Calculated properties

* C₃Si₃N₈ in R3̄m: PBEsol volume 6.8 Å³ per atom